Computed values

transition-state theory on rev-vdW-DF2//r²SCAN+rVV10 predicts that Mo(C6H6)2 adsorbed on amorphous Si3N4 with 4.3 NH2 and 4.3 NH per nm² (1.16 nm² cell) (remark: not checked against measurements; a structure isn't fully relaxed; one patch of a glass that a learned potential made; the slab has a lower form) has a Arrhenius activation energy of molecular desorption (250 °C) of 0.59 eV, a log10 of the rate constant of molecular desorption in s⁻¹ (150 °C) of 9.6, a log10 of the rate constant of molecular desorption in s⁻¹ (250 °C) of 11.0, a log10 of the rate constant of molecular desorption in s⁻¹ (350 °C) of 11.9 and a log10 of the rate constant of molecular desorption in s⁻¹ (450 °C) of 12.5. transition-state theory on ωB97M-V//r²SCAN+rVV10 predicts that RuO4 adsorbed on a full inhibitor layer of acetic acid (bound by AcOH + OH* → C2H3O2* + H2O; 0.7 per nm²) on methyl-functionalized amorphous SiO<sub>2</sub> (model of SiOCH) with 2.8 Si-CH<sub>3</sub>/nm² and 1.4 OH/nm² (1.45 nm² supercell) (remark: not checked against measurements; one patch of a glass that a learned potential made; the slab may have a lower form; with estimated vibrations) has a Arrhenius activation energy of molecular desorption (250 °C) of 0.48 eV, a log10 of the rate constant of molecular desorption in s⁻¹ (150 °C) of 9.6, a log10 of the rate constant of molecular desorption in s⁻¹ (250 °C) of 10.8 and a log10 of the rate constant of molecular desorption in s⁻¹ (350 °C) of 11.5.